DFT results

We ran r²SCAN on the radium rhenium fluoride Ra2ReF8 (space group C2/m) and found that its m_h* (5° from c) is 27 m₀.
We ran r²SCAN+rVV10 on Sc3SbTe3 (space group I4132) and found that its Sc 3d orbital occupancy per atom is 1.7, its scandium 3d band centre (filled states only, Fermi level at zero) is -2.59 eV, its Sb 5s orbital occupancy per atom is 1.6, its antimony 5s band centre (filled states only, Fermi level at zero) is -9.47 eV, its Sb 5p orbital occupancy per atom is 4.1 and its antimony 5p band centre (filled states only, Fermi level at zero) is -2.57 eV.
When the lithium strontium zinc germanide Li2SrZn2Ge2 (space group R-3m) is calculated with r²SCAN, the highest nuclear quadrupole resonance frequency of germanium is 1.26 MHz.
When the rhodium platinum indium boride Rh4Pt2In2B (space group I4/mmm) is calculated with r²SCAN, the D(E_F) is 0.81 per eV per atom.